DFT results

Crystal  System  Method  Remark  Result
Y in place of Hf paired with a vacancy of O at the 180° domain wall on (010) in polar orthorhombic (Pca21) HfO2  with the tetragonal pattern reversed and the polar layers in register, which is locally Pbca, charge +1, defect at (0, 0, 0) and (0.25, -0.25, -0.25) of the non-polar parent's cell, 3-fold O site, one defect per 53 Å² of wall  r2SCAN+rVV10  not checked against measurements; uncorrected for its images' field, which can attract the wall  trapping energy of the defect at the domain wall, positive if attractive 0.004 eV; energy difference between the two domains (absolute value) 0.237 eV
non-crystalline In–Ga–Zn oxide with [In]:[Ga]:[Zn] = 3:2:1  O atom (bonded to 2 In and 1 Ga; 3.81 Å from the defect) at interstitial H (charge +1; as a hydroxyl; nearest metals Ga at 2.4 Å, Ga at 2.7 Å, In at 2.8 Å, Ga at 3.1 Å and Ga at 3.4 Å)  r2SCAN  such values missed their lab check; a learned potential made the glass  ¹⁷O quadrupole coupling C_Q (eQV_zz/h) 5.34 MHz; asymmetry parameter η of the electric field gradient tensor 0.48
hydroxylated m-ZrO2(-111) slab with 4.5 bridge-bonded OH per nm² of surface  surface Zr atom (bonded to 6 O, and to O of the adsorbate; 1.7 Å below the adsorbate-free surface's top heavy atom) beside reacted BuPO3H2 (split into C4H10O3P (on Zr) and H (on O)), coverage 0.75 × 10¹⁴ cm⁻²  r2SCAN ΔSCF on r2SCAN+rVV10 geometries  its lab check passed, but had no case like this; its calibration, in a metal, may not carry over; other products may be lower; less sure for a transition metal in a compound  binding energy E_b of the zirconium 3d5/2 level with respect to the vacuum level of the surface without adsorbates (calibrated to one measured line) 186.21 eV
H/Si(100)-(2×1) at one H per dimer atom  reaction Si-H* + SiHCl3 → Si-SiHCl2* + HCl, surface cell area 1.18 nm², p = 10 Pa  transition-state theory on optB88-vdW//r2SCAN+rVV10  r2SCAN+rVV10 missed its lab check on sticking probabilities; with estimated vibrations  log10 of the forward rate constant from the adsorbed state (s⁻¹) at 250 °C -4.8